Computed values

Calculations on Ba2SrMg in P4/mmm, tetragonal with DFT (PBEsol) yield a resistivity at 300 K of 66.0 μΩ cm.